Within one-shot HSE06 on r2SCAN+rVV10 orbitals and geometries, a free-standing ZrO2 slab (parent phase: monoclinic P21/c, orientation: (-111), cation layers: 6) (H2O-covered faces (2 per face), doped with 1 Sr on Zr sites and 1 O vacancy per 44 Å² cell, dopants at the film center) (remark: not checked against measurements; sensitive to the arrangement of H; the k-mesh can miss a band edge) is found to have an ionization energy of the surface with the higher vacuum level of 7.39 eV, an ionization potential (IP) at the face with the lower vacuum level of 7.34 eV, an electron affinity (E_vac − E_C), higher-E_vac face of 2.22 eV, an electron affinity χ at the face with the lower vacuum level of 2.16 eV and a calculated band gap (counting any surface states) of 5.18 eV.
An In atom (bonded to 6 O at 2.12 to 2.60 Å) in amorphous In-Ga-Zn oxide (In:Ga:Zn = 4:1:1) (defect-free, quenched sample 5) was studied in LAK on r2SCAN geometries (remark: such values missed their lab check, which had only other elements; a learned potential made the glass), where its C_Q (e²qQ/h) of ¹¹⁵In equals -191 MHz.